Calculated properties

With DFT-HSE06, we obtain for Pd on the Ir site (Pd(Ir)) in IrLa2Ge3 (Fmmm) (1 of 4 replaced) an energy of substitution of -0.53 eV. With DFT-HSE06, we obtain for GaB4P5 (R3m) an average DOS within approximately ±0.4 eV of the Fermi level of 0.039 states/eV per atom. Calculations on a neutral Ni-on-Co antisite defect (Ni(Co)) in NiCo3O8 (R-3m) (relative to the pure elements, supercell of 24 atoms) with r2SCAN+rVV10 (remark: doubtful: the cells may differ in a second way, such as a distortion that only some of them made, so their differences needn't come from the stated change) yield an energy of formation of 0.14 eV. Calculations on a (010) slab of orthorhombic SnZnN2 (Pna21) (film thickness 10.1 Å) with HSE12s yield a calculated energy gap of 1.57 eV. Calculations on SnMg7 (I4/mmm) with DFT-PBEsol (remark: without LO-TO splitting) yield a highest Γ-point phonon frequency of 240 cm⁻¹. Calculations on NbTaCd2O7 (Cm) with DFT-HSE06 (remark: doubtful: it includes the strain energy of another functional's geometry) yield a ΔH_mix relative to Cd2Nb2O7 (C2/m) and Cd2Ta2O7 (C2/m) of 0.176 meV/atom. With optB88-vdW, we obtain for the neutral Se self-interstitial (Se(i)) in Y8P3Se4S (R-3m) (supercell of 32 atoms) an average DOS within approximately ±0.4 eV of the Fermi level of 0.329 states/eV per atom. With vdW-DF-cx, we obtain for substitutional Mo (Mo(Ir)) in face-centered cubic Ir (1 of 27 replaced) an average DOS within approximately ±0.4 eV of the Fermi level of 0.838 states/eV per atom. With DFT-r2SCAN, we obtain for Mg9InSn2 (P4/mmm) an average DOS within approximately ±0.4 eV of the Fermi level of 0.362 states/eV per atom. Calculations on a (100) slab of ordered In0.2Al0.8P0.2Sb0.8 (I-4) (film thickness 9.6 Å) with DFT-PBEsol yield an ionization potential of 4.96 eV. Calculations on the (100) surface of MoAl (P4/nmm) (6.4 Å film) with r2SCAN+SOC yield an E_surf of 2.72 J m⁻². With DFT-HSE06, we obtain for a (0001) film of Ru2Co5 (about 14 Å thick ({111} on the underlying cubic axes)) an average DOS within approximately ±0.2 eV of the Fermi level of 0.469 states/eV per atom, a spin polarization near E_F of -32.97 % and a largest single-site spin moment (m_max) of 2.133 μB. With DFT (LDA), we obtain for a (110) slab of Mn2As (F-43m) (film thickness 3.9 Å) (remark: doubtful) an average DOS within approximately ±0.2 eV of the Fermi level of 0.988 states/eV per atom, a spin polarization near E_F of 13.67 % and a largest single-site spin moment (m_max) of 2.607 μB. With DFT-HSE06, we obtain for Mg4MnCd3S4Te4 (Cm) a mean interatomic distance between cadmium and its 4 nearest neighbouring atoms of 2.711 angstrom and a mean interatomic distance between manganese and its 4 nearest neighbouring atoms of 2.637 angstrom. Calculations on Ni4MnSi6 (I-42m) with MACE-MPA-0 (machine-learned potential) yield a ΔH_f of -0.27 eV per atom. With DFT-r2SCAN, we obtain for Sn on the Ge site (Sn(Ge)) (9-fold site) in CoWGe (P31m) (1 of 9 replaced) a cell parameter a of 6.025 angstrom, a length of lattice vector c of 3.901 angstrom, a doped-site bond distance d_avg, averaged over the 9 nearest neighbours of 2.602 angstrom and a volume change per atom of 2.156 %. With PBEsol+DMFT, we obtain for a thin film exposing the (110) face of NiCo4 (~8 Å slab cut parallel to {210} of the cubic parent structure, with Fe occupying the outermost Co sites) a maximum long-time d-shell magnetic moment in the paramagnetic phase of 2.737 μB and a maximum instantaneous local moment of a d shell of 2.891 μB. Calculations on P on the Ni site (P(Ni)) in trirutile Ta2NiO6 (1 of 4 replaced) with r2SCAN+rVV10 yield a M_tot per cell of 5 μB and a largest single-site spin moment (m_max) of 1.552 μB. With DFT-PBEsol, we obtain for CoCr7 (P4/mmm) (middle pair) (remark: doubtful: the cells may be in different spin or electronic states, so their differences needn't come from the stated change) an energy change ΔE on forming the pair from isolated defects of -0.140 eV. Calculations on Ru2NiB2 (P4/mbm) with DFT-r2SCAN yield an average DOS within approximately ±0.4 eV of the Fermi level of 0.621 states/eV per atom. With rVV10, we obtain for ordered Hf0.8Zr0.2Se2 (C2/m) (remark: doubtful) an electron effective mass of 0.47 mₑ. With DFT-HSE06, we obtain for ordered Rb2S0.5Se0.5 (R-3m) a V/N of 41.5 Å3/atom. With DFT-r2SCAN, we obtain for ordered Ga0.75Al0.25P0.5As0.5 (Amm2) a cell parameter a of 3.936 angstrom, a b lattice parameter of 7.866 angstrom and a length of lattice vector c of 11.12 angstrom. With OFR2, we obtain for a neutral Bi-on-Ti antisite defect (Bi(Ti)) in ordered Hf0.75Ti0.25Bi (Pmmn) (relative to the pure elements, supercell of 32 atoms) (remark: doubtful: it includes the strain energy of another functional's geometry) an energy of formation of 1.52 eV.